Simulation summary

Calculations on the Si–N bond-breaking reaction of Si(NH2)(OH)2-NHSiH3 (a cluster representing silicon nitride) with HF and H3PO4 in water (microsolvated by 3 additional H2O, c(preassociated etchant) = 1 mol/L, associative path) with ωB97M-V/C-PCM//B3LYP-D4 (remark: this method missed its lab check) yield a Gibbs energy of the third intermediate relative to the separated reactants (adduct, 25 °C) of -73.0 kJ/mol, a Gibbs energy of the fourth transition state relative to the separated reactants (3 H transfers, 25 °C) of -7.5 kJ/mol, a Gibbs energy of the fourth intermediate relative to the separated reactants (adduct, 25 °C) of -12.7 kJ/mol, a Gibbs energy of the fifth transition state relative to the separated reactants (Si-O breaks, 25 °C) of -7.5 kJ/mol, a Gibbs energy of the fifth intermediate relative to the separated reactants (adduct, 25 °C) of -54.4 kJ/mol and a Gibbs energy of the product complex relative to the separated reactants (25 °C) of -82.4 kJ/mol.
Calculations on the aqueous cleavage of the Si-Si bond of Si(SiH3)F2-SiH3 (a cluster model of silicon) by F⁻ (6 further explicit waters, etchant at 1 mol/L, associative path) with PBE0-D3(BJ)/SMD//B3LYP-D4 (remark: this method missed its lab check) yield a Gibbs energy of the third intermediate relative to the separated reactants (with the bond broken and a new group on the center, 25 °C) of 26.3 kJ/mol, a Gibbs energy of the fourth transition state relative to the separated reactants (2 H transfers, 25 °C) of 25.4 kJ/mol and a Gibbs energy of the product complex relative to the separated reactants (25 °C) of -111.2 kJ/mol.
Calculations on the aqueous cleavage of the Si-O bond of SiF3-OAl(OH)3⁻ (a cluster model of a silicate of Al) by HF with H3O⁺ (microsolvated by 3 additional H2O, c(preassociated etchant) = 1 mol/L, associative path) with PBE0-D3(BJ)/SMD//B3LYP-D4 (remark: this method missed its lab check; includes the metal's uptake of water; the metal may hold too few waters; forms with a further bridge, which can be much lower, were left out) yield a Gibbs energy of the third intermediate relative to the separated reactants (adduct, 25 °C) of -27.0 kJ/mol, a Gibbs energy of the fourth intermediate relative to the separated reactants (adduct, 25 °C) of -44.5 kJ/mol, a Gibbs energy of the fifth transition state relative to the separated reactants (Si-O breaks, 25 °C) of -3.9 kJ/mol and a Gibbs energy of the product complex relative to the separated reactants (25 °C) of -29.8 kJ/mol.
Calculations on Si–N bond scission by NH4⁺/HF2⁻ in water for the Si(NH2)(OH)2-NHSiH3 cluster model of silicon nitride (microsolvated by 3 additional H2O, c(preassociated etchant) = 1 mol/L, associative path) with PBE0-D3(BJ)/SMD//B3LYP-D4 (remark: this method missed its lab check) yield a Gibbs energy of the third intermediate relative to the separated reactants (adduct, 25 °C) of 4.0 kJ/mol, a Gibbs energy of the fourth transition state relative to the separated reactants (Si-N breaks, 25 °C) of 10.1 kJ/mol and a Gibbs energy of the product complex relative to the separated reactants (25 °C) of -54.9 kJ/mol.
With ωB97M-V/SMD//B3LYP-D4, we obtain for the aqueous cleavage of the Si-Si bond of SiH2(NH2)-SiH3 (a cluster model of silicon-rich nitride) by F⁻ (extra explicit waters: 3, etchant: 1 M, mechanism: associative) (remark: this method missed its lab check) a Gibbs energy of the third intermediate relative to the separated reactants (adduct, 25 °C) of 21.3 kJ/mol, a Gibbs energy of the fourth transition state relative to the separated reactants (Si-Si breaks, 25 °C) of 41.1 kJ/mol, a Gibbs energy of the fourth intermediate relative to the separated reactants (with the bond broken and a new group on the center, 25 °C) of 0.2 kJ/mol, a Gibbs energy of the fifth transition state relative to the separated reactants (H transfer, 25 °C) of 9.8 kJ/mol and a Gibbs energy of the product complex relative to the separated reactants (25 °C) of -82.1 kJ/mol.
With PBE0-D3(BJ)/SMD//B3LYP-D4, we obtain for the Si–N bond-breaking reaction of Si(NH2)2(OH)-NH2 (a cluster representing silicon nitride) with HF and HCl in water (microsolvated by 3 additional H2O, c(preassociated etchant) = 1 mol/L, associative path) (remark: this method missed its lab check) a Gibbs energy of the third intermediate relative to the separated reactants (adduct, 25 °C) of -97.1 kJ/mol, a Gibbs energy of the fourth transition state relative to the separated reactants (Si-F forms, 25 °C) of -69.0 kJ/mol, a Gibbs energy of the fourth intermediate relative to the separated reactants (adduct, 25 °C) of -158.4 kJ/mol, a Gibbs energy of the fifth transition state relative to the separated reactants (Si-N breaks, 25 °C) of -119.1 kJ/mol and a Gibbs energy of the product complex relative to the separated reactants (25 °C) of -165.0 kJ/mol.
Calculations on the aqueous-phase reaction of H2O2 with the zirconium silicate model cluster Zr(OSiH3)2(OH)–OSiH3 that breaks the Zr–O bond but preserves the O–O bond (3 extra explicit H2O, [etchant] = 1 M, incoming ligand coordinates to the metal first) with LC-ωPBE-D3(BJ)/SMD//B3LYP-D4 (remark: this method missed its lab check; includes the metal's uptake of water; the metal may hold too few waters; forms with a further bridge, which can be much lower, were left out) yield a Gibbs energy of the third intermediate relative to the separated reactants (with the bond whole and a new group other than water on the metal, 25 °C) of -13.3 kJ/mol, a Gibbs energy of the fourth transition state relative to the separated reactants (Zr-O breaks, 25 °C) of 13.3 kJ/mol and a Gibbs energy of the product complex relative to the separated reactants (25 °C) of -7.1 kJ/mol.
Calculations on HF2⁻-mediated Zr–O bond cleavage in the Zr(OSiH3)2(OH)-OSiH3 cluster model of zirconium silicate in aqueous solution (3 extra explicit H2O, [etchant] = 1 M, incoming ligand coordinates to the metal first) with PBE0-D3(BJ)/SMD//B3LYP-D4 (remark: this method missed its lab check; includes the metal's uptake of water; the metal may hold too few waters; forms with a further bridge, which can be much lower, were left out) yield a Gibbs energy of the third intermediate relative to the separated reactants (with the bond whole and a new group other than water on the metal, 25 °C) of -56.3 kJ/mol, a Gibbs energy of the fourth transition state relative to the separated reactants (Zr-O breaks, 25 °C) of -28.5 kJ/mol and a Gibbs energy of the product complex relative to the separated reactants (25 °C) of -53.4 kJ/mol.
With r2SCAN-D4/SMD//B3LYP-D4, we obtain for HF2⁻/NH4⁺ attack on the Si–N bond of Si(OSiH3)(NH2)2–NHSiH3 (SiON cluster model) in water (microsolvated by 3 additional H2O, c(preassociated etchant) = 1 mol/L, associative path) (remark: this method missed its lab check) a Gibbs energy of the third intermediate relative to the separated reactants (adduct, 25 °C) of -62.5 kJ/mol, a Gibbs energy of the fourth transition state relative to the separated reactants (2 H transfers, 25 °C) of -23.9 kJ/mol, a Gibbs energy of the fourth intermediate relative to the separated reactants (adduct, 25 °C) of -27.4 kJ/mol, a Gibbs energy of the fifth transition state relative to the separated reactants (Si-N breaks, 25 °C) of -9.4 kJ/mol and a Gibbs energy of the product complex relative to the separated reactants (25 °C) of -97.6 kJ/mol.
With ωB97M-V/C-PCM//B3LYP-D4, we obtain for the aqueous cleavage of the Si-N bond of Si(OPO(OH)2)(OH)2-NHSiH3 (a cluster model of nitride in phosphoric acid) by HF with H3PO4 (microsolvated by 3 additional H2O, c(preassociated etchant) = 1 mol/L, associative path) (remark: this method missed its lab check) a Gibbs energy of the third intermediate relative to the separated reactants (adduct, 25 °C) of -34.6 kJ/mol, a Gibbs energy of the fourth transition state relative to the separated reactants (Si-N breaks, 25 °C) of 8.2 kJ/mol and a Gibbs energy of the product complex relative to the separated reactants (25 °C) of -88.0 kJ/mol.
With DLPNO-CCSD(T)/CBS//B3LYP-D4 plus ωB97M-V/SMD solvation, we obtain for neutral Si–N hydrolysis of SiF3-N(SiH3)2 (Si3N4 cluster model) in water (2 additional explicit water molecules, pure water, associative mechanism) (remark: this method missed its lab check) a Gibbs energy of the third intermediate relative to the separated reactants (adduct, 25 °C) of 29.8 kJ/mol, a Gibbs energy of the fourth transition state relative to the separated reactants (2 H transfers, 25 °C) of 55.3 kJ/mol, a Gibbs energy of the fourth intermediate relative to the separated reactants (adduct, 25 °C) of 16.1 kJ/mol, a Gibbs energy of the fifth transition state relative to the separated reactants (Si-N breaks, 25 °C) of 19.8 kJ/mol and a Gibbs energy of the product complex relative to the separated reactants (25 °C) of -7.8 kJ/mol.
Calculations on aqueous Ti-O scission with H3PO4 as the etching species (Ti(OH)F2-OTi(OH)3 cluster for TiO2) (3 extra explicit H2O, [etchant] = 1 M, incoming ligand coordinates to the metal first) with ωB97M-V/SMD//B3LYP-D4 (remark: this method missed its lab check; includes the metal's uptake of water; the metal may hold too few waters; forms with a further bridge, which can be much lower, were left out) yield a Gibbs energy of the third intermediate relative to the separated reactants (with the bond whole and a new group other than water on the metal, 25 °C) of -45.0 kJ/mol, a Gibbs energy of the fourth transition state relative to the separated reactants (Ti-O breaks, 25 °C) of -9.3 kJ/mol and a Gibbs energy of the product complex relative to the separated reactants (25 °C) of -28.0 kJ/mol.
Calculations on the aqueous cleavage of the Si-O bond of Si(OSiH3)F2-OSiH3 (a cluster model of SiO2) by water (4 further explicit waters, in pure water, associative path) with ωB97M-V/C-PCM//B3LYP-D4 (remark: this method missed its lab check) yield a Gibbs energy of the third intermediate relative to the separated reactants (adduct, 25 °C) of 50.5 kJ/mol, a Gibbs energy of the fourth transition state relative to the separated reactants (Si-O breaks, 25 °C) of 49.3 kJ/mol and a Gibbs energy of the product complex relative to the separated reactants (25 °C) of 37.9 kJ/mol.
Calculations on the aqueous cleavage of the Si-N bond of SiCl(OH)2-NHSiH3 (a cluster model of nitride with leftover Cl) by HO2⁻ (keeping its O-O bond) (3 further explicit waters, etchant at 1 mol/L, associative path) with DLPNO-CCSD(T)/CBS//B3LYP-D4 plus ωB97M-V/SMD solvation (remark: this method missed its lab check) yield a Gibbs energy of the third intermediate relative to the separated reactants (adduct, 25 °C) of 11.8 kJ/mol, a Gibbs energy of the fourth transition state relative to the separated reactants (Si-N breaks, 25 °C) of 13.4 kJ/mol and a Gibbs energy of the product complex relative to the separated reactants (25 °C) of -31.9 kJ/mol.
Calculations on the aqueous cleavage of the Si-N bond of Si(NH2)(OH)2-NH2 (a cluster model of silicon nitride) by HF with HCl (3 further explicit waters, etchant at 1 mol/L, its parts already together, associative path) with LC-ωPBE-D3(BJ)/SMD//B3LYP-D4 (remark: this method missed its lab check) yield a Gibbs energy of the third intermediate relative to the separated reactants (adduct, 25 °C) of -112.1 kJ/mol, a Gibbs energy of the fourth transition state relative to the separated reactants (Si-N breaks, 25 °C) of -66.8 kJ/mol and a Gibbs energy of the product complex relative to the separated reactants (25 °C) of -152.7 kJ/mol.
With r2SCAN-D4/SMD//B3LYP-D4, we obtain for Si-N bond cleavage in Si(NH2)2(OH)-NHSiH3 (silicon nitride cluster model) by the O end of NH2OH in aqueous solution (extra explicit waters: 3, etchant: 1 M, mechanism: associative) (remark: this method missed its lab check) a Gibbs energy of the third intermediate relative to the separated reactants (adduct, 25 °C) of 35.2 kJ/mol.